{"formula": "Cr2Rh3Cu", "sg": "P4/mmm, tetragonal", "xc": "DFT-PBEsol", "lattice constant a [Å]": 2.650, "lattice constant c [Å]": 10.67, "density [g/cm³]": 10.55, "mean distance to the nearest neighbour [Å]": 2.547}